DFT results

harmonic transition-state theory on r²SCAN+rVV10//rev-vdW-DF2 gives the reaction Rh(cod)(Cp)* → Rh(cod)* + (Cp)* on Rh(100) (cod: 1,5-cyclooctadiene) (remark: the same calculation in rev-vdW-DF2 missed its lab check on barriers; the path may rise further; only an estimate, as no saddle converged) a log10 of the rate constant of the forward reaction in s⁻¹ at 200 °C of 4.8, a log10 of the rate constant of the forward reaction in s⁻¹ at 300 °C of 6.1, a log10 of the rate constant of the forward reaction in s⁻¹ at 400 °C of 7.0, a lg(k_rev/s⁻¹) at 300 °C, site-normalised, unit coverages of -17.7 and a log10 of the reactive sticking coefficient at 300 °C of 0.0.
harmonic transition-state theory on r²SCAN+rVV10//rev-vdW-DF2 gives the reaction Ru(cymene)(tmm)* → Ru(cyclo[C(C(CH3)2)CHCHC(CH3)CHCH])(tmm)* + H* on Ru(0001) precovered with 7.5 NH per nm² (1.59 nm² cell, cymene: p-cymene, tmm: trimethylenemethane) (remark: the same calculation in rev-vdW-DF2 missed its lab check on clean surfaces' barriers; the layer has a lower arrangement that the search missed; may be too fast, as any rise to the separated fragments isn't counted) a log10 of the rate constant of the forward reaction in s⁻¹ at 200 °C of 6.6, a log10 of the rate constant of the forward reaction in s⁻¹ at 300 °C of 7.5 and a log10 of the rate constant of the forward reaction in s⁻¹ at 400 °C of 8.2.
harmonic transition-state theory on RPBE//rev-vdW-DF2 gives the reaction MoO2(acac)2* → MoO(acac)2* + O* on Mo(321) precovered with 5.4 CH3 per nm² (1.67 nm² cell, acac: acetylacetonate) (remark: the layer rearranges into a higher form than its reference, and a lower one may exist; the barrier may be far too high, as the path may not begin at the reactant's lowest pose; the search may have missed a lower arrangement of the layer; may be too fast, as any rise to the separated fragments isn't counted) a log10 of the rate constant of the forward reaction in s⁻¹ at 200 °C of 3.6, a log10 of the rate constant of the forward reaction in s⁻¹ at 300 °C of 5.4 and a log10 of the rate constant of the forward reaction in s⁻¹ at 400 °C of 6.6.
harmonic transition-state theory on r²SCAN+rVV10//rev-vdW-DF2 gives the reaction MoOI2* → MoI2* + O* on Mo/Si-terminated tetragonal MoSi2(110) (remark: the same calculation in rev-vdW-DF2 missed its lab check on barriers) a log10 of the rate constant of the forward reaction in s⁻¹ at 200 °C of 1.9, a log10 of the rate constant of the forward reaction in s⁻¹ at 300 °C of 3.9, a log10 of the rate constant of the forward reaction in s⁻¹ at 400 °C of 5.3 and a lg(k_rev/s⁻¹) at 300 °C, site-normalised, unit coverages of 7.0.
harmonic transition-state theory on optB88-vdW//rev-vdW-DF2 predicts that the bond-breaking step Ir(CH2CHCH2)3* → Ir(CH2CHCH2)2(CH2CCH2)* + hydrogen adatom on iridium (111) with a preadsorbed NH density of 5.6 nm⁻² (surface cell area 1.61 nm²) (remark: the same calculation in rev-vdW-DF2 missed its lab check on clean surfaces' barriers; the layer has a lower arrangement that the search missed; the search may have missed a lower arrangement of the layer; may be too fast, as any rise to the separated fragments isn't counted) has a log10 of the rate constant of the forward reaction in s⁻¹ at 200 °C of 3.4, a log10 of the rate constant of the forward reaction in s⁻¹ at 300 °C of 5.0 and a log10 of the rate constant of the forward reaction in s⁻¹ at 400 °C of 6.1.
harmonic transition-state theory on RPBE//rev-vdW-DF2 predicts that the reaction Cu(acac)* + H* → Cu* + Hacac* on Al/Cu-terminated θ-CuAl2(101) (Hacac: acetylacetone (enol), acac: acetylacetonate) (remark: the surface itself rearranges; a lower path, on which other bonds change too, may exist; an earlier saddle may be higher) has a log10 of the forward rate constant in s⁻¹ at 200 °C, per site at unit coverages of -1.9, a log10 of the forward rate constant in s⁻¹ at 300 °C, per site at unit coverages of 0.7, a log10 of the forward rate constant in s⁻¹ at 400 °C, per site at unit coverages of 2.5 and a lg(k_rev/s⁻¹) at 300 °C, site-normalised, unit coverages of 12.0.
harmonic transition-state theory on optB88-vdW//rev-vdW-DF2 predicts that dissociation of adsorbed SiH3Cl into SiH2Cl* and H* on the Ni/Si-terminated (111) surface of NiSi at an EtCp precoverage of 1.9 nm⁻² (surface cell area 1.54 nm²) (remark: the same calculation in rev-vdW-DF2 missed its lab check on clean surfaces' barriers; an adsorbed state may be short-lived; no saddle, as the path falls straight to the products) has a log10 of the rate constant of the forward reaction in s⁻¹ at 200 °C of 10.9, a log10 of the rate constant of the forward reaction in s⁻¹ at 300 °C of 11.2 and a log10 of the rate constant of the forward reaction in s⁻¹ at 400 °C of 11.3.
harmonic transition-state theory on rev-vdW-DF2 gives the elementary step CCHCHCC* → CHCHC* + C2* on the Al-terminated D0₂₃-ZrAl3(110) slab (remark: this method missed its lab check on barriers) a log10 of the rate constant of the forward reaction in s⁻¹ at 200 °C of -2.4, a log10 of the rate constant of the forward reaction in s⁻¹ at 300 °C of 0.2, a log10 of the rate constant of the forward reaction in s⁻¹ at 400 °C of 2.0 and a lg(k_rev/s⁻¹) at 300 °C, site-normalised, unit coverages of 3.8.
harmonic transition-state theory on optB88-vdW//rev-vdW-DF2 gives the reaction cyclo[CCHCHCHCH]* → CHCHCHCCH* on Al-terminated NiAl(100) (remark: the same calculation in rev-vdW-DF2 missed its lab check on barriers) a log10 of the rate constant of the forward reaction in s⁻¹ at 200 °C of -1.2, a log10 of the rate constant of the forward reaction in s⁻¹ at 300 °C of 1.3, a log10 of the rate constant of the forward reaction in s⁻¹ at 400 °C of 3.1 and a log10 of the reverse rate constant in s⁻¹ at 300 °C of -2.1.